When Fm-3m CaS(100) on F-43m AlAs(100) is calculated with r²SCAN+rVV10, the work per unit area to separate the interface into two free surfaces is 0.946 J m⁻², the shortest nearest-neighbor distance across the interface is 2.38 Å and the interface dipole Δ is -1.97 eV.
When Fe6Si2N [#139] is calculated with r²SCAN, the net magnetic moment μ is 0.00 Bohr magnetons per atom.
We ran r²SCAN on Nb2SiS [#25] (remark: the crystal is unstable) and found that its energy liberated by reaction with solid Al is 4.58 eV per Al atom.
When the InAs/In0.625Al0.375As0.75Sb0.25 heterojunction grown on InAs0.75P0.25(001) is calculated with HSE06 + spin-orbit coupling, the band offset CBM(In0.625Al0.375As0.75Sb0.25) − CBM(InAs) is 0.544 eV, the band offset VBM(InAs) − VBM(In0.625Al0.375As0.75Sb0.25) is -0.0748 eV, the computed band gap of InAs is 0.308 eV and the computed band gap of In0.625Al0.375As0.75Sb0.25 is 0.777 eV.